DFT results

With r2SCAN, we obtain for Rh3 Y4 [R-3m, #166] a formation energy of -0.78 eV/atom. Calculations on Co1 In2 Sc3 [P4/mmm, #123] with r2SCAN yield a formation energy of -0.50 eV/atom. Calculations on Cr3 Hf2 Si4 [P2_1/c, #14] with r2SCAN yield a formation energy of -0.52 eV/atom. Calculations on Au2 Mn1 Zn2 [C2/m, #12] with r2SCAN yield a formation energy of -0.23 eV/atom. With r2SCAN+rVV10, we obtain for Ir2 Sb3 Sr3 [Cmcm, #63] a formation energy of -0.81 eV/atom. With r2SCAN, we obtain for Sr2PdAu2 [C2/m] a formation energy of -0.75 eV/atom. With r2SCAN, we obtain for Fe1 Pd8 Zn2 [Immm, #71] a formation energy of -0.25 eV/atom. Calculations on Ba2IrCu [Amm2] with r2SCAN yield a formation energy of -0.13 eV/atom.